Calculated properties

formula & system & theory & remark & result \\
\hline
Co at the Σ11 [1$\bar{1}$0] symmetric tilt grain boundary with (113) boundary plane in fcc Ir & substitutional (Ir replaced), solute loading 2.72 atoms per nm² & LDA + Landauer transport & the same calculation in r2SCAN missed its lab check on pure metals' clean boundaries; the functionals differ widely on the added resistance; what a magnetic solute adds depends strongly on the functional; may not be converged & additional specific resistance due to the solute 0.039 fΩ m²; Sharvin-corrected specific resistance 0.315 fΩ m²; ⟨R⟩, average electron reflection probability 39.3 %; conductance per area from the Landauer formula 1.248 ×10¹⁵ S/m² \\
the Cu vacancy on Al-terminated D513 Cu2Al3(0001) & ideal cut & PBEsol + transition-state theory with r2SCAN vibrations & the same calculation in r2SCAN missed its lab check on pure metals' adatoms; its lowest form is Al vacancy plus Al on Cu's site; a lower path may exist; another, rearranged cut of this plane is lower; this ideal face wouldn't be stable in equilibrium & log10 of the single-defect diffusivity in cm² s⁻¹ at 300 °C -13.9; log10(δD_s / cm³ s⁻¹) at 100 °C, stoichiometric crystal -41.9; log10(δD_s / cm³ s⁻¹) at 300 °C, stoichiometric crystal -29.7; log10(δD_s / cm³ s⁻¹) at 400 °C, stoichiometric crystal -26.3 \\
Ru(0001) slab with an ordered (2×2) overlayer of O adatoms in threefold hcp positions (¼ monolayer) & surface Ru atom (bonded to 9 Ru, and to Si of the adsorbate; 1.2 Å below the adsorbate-free surface's top heavy atom) beside intact adsorbed SiCl2, adsorbate coverage of 0.99 per nm² & r2SCAN+rVV10 & a bond of the surface opens & min. Ru-Ru bond distance 2.55 Å; longest Ru-Ru bond distance 2.84 Å; r(Ru_surf–Si_ads) 2.32 Å \\
gaseous Ta(NtBu)Br2 & name: dibromo(tert-butylimido)tantalum & PBE0-D3(BJ)//ωB97X-D3(BJ) & not checked against measurements; a ground state's spin is unsure & EA_ad 1.41 eV; anion VDE 1.48 eV \\